Formula & Symmetry & Theory & Average electron effective mass [mₑ] \\
\hline
SnGeSi4N8 & Pm, no. 6 & WC & 0.45 \\